{"compound": "triclinic Fe11O12", "space_group": "P-1", "method": "r²SCAN+U+rVV10", "K0 [GPa]": 177}
{"compound": "cubic BiPb7", "space_group": "Fm-3m", "method": "r²SCAN+rVV10", "K0 [GPa]": 48}